initially bare (10-10) surface of wurtzite ZnO, with 4.5 nm⁻² O each replaced by 2 Br, simulation cell with a 1.34 nm² cross-section parallel to the surface; r²SCAN+rVV10 (remark: a rebuilt layer, which a real surface needn't reach; from a provisional projection); mean ICOHP for Br-Zn pairs where the added Br binds to 2 Zn -1.75 eV; ICOBI bond index of the Br–Zn bonds, averaged over added Br with Zn coordination number 2 0.28